r2SCAN predicts that WOs3 (P6_3/mmc, #194) has an elastic shear modulus of 230 GPa and a Young's modulus of 579 GPa.

r2SCAN predicts that MnAl2B (Pmmn, #59) has a mean atomic volume of 12.0 A^3/atom.

r2SCAN predicts that Pt2SbTe (P-6m2) has a mean atomic volume of 21.5 A^3/atom.

r2SCAN+rVV10 predicts that CoSnIrTe2S (P2_1, #4) has a formation energy of -0.32 eV/atom.

r2SCAN gives Nb8Fe13Si3 (P-3m1, #164) a compression modulus of 181 GPa.

r2SCAN gives the (0001) surface plane of Hf2Ta4Al7 (R-3m, #166) (slab: large) an E_ads(H) from r2SCAN of -0.49 eV.

r2SCAN gives GaTaF6 (R-3, #148) a formation energy of -3.05 eV/atom.

r2SCAN+rVV10 gives In7AsP6 (I-4m2, #119) a magnetic moment of 0.00 μB/atom.

r2SCAN predicts that Na8Sn4O11 (P1) has an elastic shear modulus of 49 GPa and a Young's modulus of 122 GPa.

r2SCAN+rVV10 predicts that CuV3O8 (P-1, #2) has a formation energy of -2.25 eV/atom.

vdW-DF-cx predicts that Pt8Cu7In3 (Cmmm) has a mean atomic volume of 14.5 A^3/atom.

r2SCAN+rVV10 gives W2Fe2GaSb (I-42d, #122) an elastic shear modulus of 103 GPa and a Young's modulus of 267 GPa.

r2SCAN+rVV10 predicts that MgBe4TeSe4 (Cc, #9) has a mean atomic volume of 19.8 A^3/atom.

r2SCAN gives SrLa3Al4O12 (Im-3m, #229) a crystallographic density Dx of 6.14 g cm⁻³, an energy relative to competing phases of 18 meV per atom, a cohesive energy Ec of 6.53 eV/atom and a DOS at the Fermi level of 0.42 per eV per atom.

a learned potential, on a structure that the potential relaxed and DFT didn't gives SrLaInSeS3 (Pnma, #62) a mean atomic volume of the structure optimised with a machine-learned potential and not with DFT of 24.52 A^3/atom, a MLFF formation energy E_form of the MLFF-optimised structure without DFT re-optimisation of -1.803 eV/atom and a MLIP energy above competing phases (MLIP-relaxed structure, no DFT relaxation) of 87 meV per atom.

r2SCAN gives CaHgO2 (R-3m, #166) a formation energy of -1.92 eV/atom.